DFT results

Formula	Space group	System	Functional	Remark	Result
delta-MoN	P6_3mc, hexagonal	B substitutional on N (site 2 of 2), 12.5% B doping	DFT (PBEsol)	-	electronic density of states near the Fermi level (within about 0.4 eV) 0.470 states/eV per atom
CdZrCSe	P3m1, trigonal	(11-20) face, 6.0 Å slab	r2SCAN meta-GGA	-	calculated E_gap 1.28 eV
Na2Li2TeSe	R3m	(11-20) surface, 7.1 Å film	r2SCAN+D3(BJ)	doubtful: it includes the strain energy of another functional's geometry	surface energy 0.42 J/m2
PdTeSe	P3m1	(11-20) surface, 9.7 Å film	DFT (PBEsol)	-	work function 4.63 eV
SnGeSeTe	Pm, monoclinic	-	rev-vdW-DF2	doubtful: the gap is so narrow that the bands may be inverted	directional harmonic mean hole mass ⟨1/mh*⟩⁻¹ 0.223 m_e
Hg2MgS2Se	I-4m2, tetragonal	(1 0 0) face, 4.2 Å slab	PW91	doubtful: it includes the strain energy of another functional's geometry	surface energy 0.20 J/m2
YInSc4AlN7	Imm2	-	DFT (PBE)	-	mean bond length at the In site for 6-fold coordination 2.316 Å
In3Ga5Sb8	Pm, monoclinic	Al substitutional on Ga (site 4 of 5), substitution level 1/10	r2SCAN meta-GGA	-	calculated occupied-unoccupied gap 0.000 eV